DFT results

YbMnGe [Pnma] / r²SCAN / interband ε2 (3 eV): 13 / interband ε2 (5 eV): 8.0
Ba₂TaNbO₆ [Fm3̄m] / r²SCAN / mean Bader basin volume (Ba): 21.3 Å³ / mean Bader basin volume (Ta): 9.7 Å³ / mean Bader basin volume (Nb): 10.4 Å³ / mean Bader basin volume (O): 12.5 Å³
Nb2FeB2 [P4/mbm] / r²SCAN / formation energy: -0.7 eV/atom
Ti₂Mn₂Ir₂ZnAl [P4̄m2] / r²SCAN / formation energy: -0.6 eV/atom